r2SCAN+rVV10 gives an antipolar Pbca Hf0.5Zr0.5O2 (210) slab in vacuum (7 cation layers) (hkl relative to a 10.0 Å × 5.2 Å × 5.1 Å cell, alternating Hf and Zr cation planes, unpassivated) (remark: not checked against measurements) a mean cation Bader charge in cation layer 7 (counted from the face with the higher vacuum level) of 2.58 e.
r2SCAN+rVV10 predicts that a Pca2_1 HfO2 (101) slab in vacuum (8 cation layers) (polar c axis, -3% in-plane biaxial strain, unpassivated, face labels refer to the polarization before relaxation) (remark: not checked against measurements; the film left that phase as it relaxed, and what it became depends on the search) has a mean cation Bader charge in cation layer 7 (counted from the polarization's positive face) of 2.65 e and a mean cation Bader charge in cation layer 8 (counted from the polarization's positive face) of 2.59 e.
r2SCAN+rVV10 gives a Pca2_1 ZrO2 (011) slab in vacuum (12 cation layers) (polarization along the c axis, (1×2) surface cell, 1 O²⁻ added to the positive side and 1 removed from the negative side per 76 Å²) (remark: not checked against measurements) a mean cation Bader charge in cation layer 7 (counted from the polarization's positive face) of 2.68 e, a mean cation Bader charge in cation layer 8 (counted from the polarization's positive face) of 2.68 e, a mean cation Bader charge in cation layer 9 (counted from the polarization's positive face) of 2.68 e, a mean cation Bader charge in cation layer 10 (counted from the polarization's positive face) of 2.67 e, a mean cation Bader charge in cation layer 11 (counted from the polarization's positive face) of 2.67 e and a mean cation Bader charge in cation layer 12 (counted from the polarization's positive face) of 2.60 e.